DFT results

Calculations on the (11-20) surface of KCdSbCl6 (P312) (10.3 Å film) with N12-SX yield a calculated energy band gap of 4.3 eV.
Calculations on orthorhombic PSSc2 (Pmmn, No. 59) with HSE yield a calculated energy band gap of 0.0 eV.
Calculations on triclinic Cu5GePt4 (P-1, No. 2) with N12 yield a calculated energy band gap of 0.0 eV.
With HSE, we obtain for the (100) face of tetragonal ordered CdSn0.5Si0.5As2 (I-4, No. 82) (6.0 Å film) a calculated energy band gap of 1.3 eV.
With GGA-PBEsol, we obtain for the (100) face of orthorhombic BaCaCdSb2 (Cmc21, No. 36) (9.4 Å film) a calculated energy band gap of 0.8 eV.
With HISS, we obtain for the (110) face of tetragonal MgRu2V (P4/mmm, No. 123) (8.4 Å film) a calculated energy band gap of 0.0 eV.
With GGA-PBEsol, we obtain for monoclinic C2Cr3MoNb (Cm, No. 8) a calculated energy band gap of 0.0 eV.
With r²SCAN, we obtain for the (11-20) face of rhombohedral C2Ta3 (R-3m, No. 166) (7.8 Å film) a calculated energy band gap of 0.0 eV.
With HSE12s, we obtain for the (010) face of triclinic Pb5S7Sn2 (P-1, No. 2) (13.0 Å film) a calculated energy band gap of 1.3 eV.
Calculations on the (10-11) face of trigonal As2O6Ra (P-31m, No. 162) (13.9 Å film) with HISS yield a calculated energy band gap of 5.8 eV.
With r²SCAN, we obtain for IrAu2Zn5 (Fmmm) a calculated energy band gap of 0.0 eV.
With HSE, we obtain for V5Pd (C2/m) a calculated energy band gap of 0.0 eV.